Computed values

Calculations on the wet-etch step in which aqueous H2O2 breaks the Si-O bond of the SiO2 cluster model Si(OSiH3)(OH)2-OSiH3 while keeping its own O-O bond (associative alternative to the lowest reaction path identified, at 1 M etchant with 3 more explicit waters) with DLPNO-CCSD(T)/CBS//B3LYP-D4 plus ωB97M-V/SMD solvation (remark: this method missed its lab check) yield a Gibbs free energy barrier at 25 °C (largest rise from the reactants or any preceding minimum) of 94.8 kJ mol⁻¹. Calculations on the cleavage of the Si–O bond in the Ga silicate model cluster Si(OH)3-OGa(OH)2(H2O) by aqueous HF in the presence of H3O⁺ (explicit solvation by 3 extra waters, 1 molar etchant in preassociated form, associative channel, distinct from the lowest channel identified) with r2SCAN-D4/SMD//B3LYP-D4 (remark: this method missed its lab check; the metal has fewer neighbors than in many solids, so may react far more easily than its film; the metal may hold too few waters; forms with a further bridge, which can be much lower, were left out) yield a Gibbs free energy barrier at 25 °C (largest rise from the reactants or any preceding minimum) of 62.9 kJ mol⁻¹. Calculations on the aqueous-phase Br2 oxidation of the Si(SiH3)(OH)2-SiH3 cluster model of Si at its Si-Si bond (extra explicit H2O: 3, etchant: 1 mol/L, mechanism: one-step oxidation) with r2SCAN-D4/SMD//B3LYP-D4 (remark: this method missed its lab check) yield a Gibbs free energy barrier at 25 °C (largest rise from the reactants or any preceding minimum) of 32.7 kJ mol⁻¹ and a log₁₀(k_TST/s⁻¹) per bond (25 °C, [etchant] = 1 M) of 7.1. Calculations on the aqueous reaction of HF with the hydrogen-terminated Si10 cage that cleaves the SiH2-Si bond at an edge site representing the (100) surface (3 added explicit waters, c(etchant) = 1 mol/L, along the associative path) with ωB97M-V/SMD//B3LYP-D4 (remark: this method missed its lab check; rough, as its top isn't a saddle) yield a Gibbs free energy barrier at 25 °C (largest rise from the reactants or any preceding minimum) of 94.0 kJ mol⁻¹, a log₁₀(k_TST/s⁻¹) per bond (25 °C, [etchant] = 1 M) of -3.7 and a log10 of the bimolecular Eyring rate constant per bond (L mol⁻¹ s⁻¹, 25 °C, dilute limit) of -3.7.